DFT-r2SCAN predicts that SrAgAlSn2 (I-4m2) has a position of the reflectivity dip of 410 nm and a R at the reflectance dip of 54 %. r2SCAN+rVV10 gives Y2Sc4Te9 (P-3c1) an EFG tensor eigenvalue Vzz for Y of -0.56 ×10²¹ V/m² and a quadrupole asymmetry parameter for yttrium of 0.00.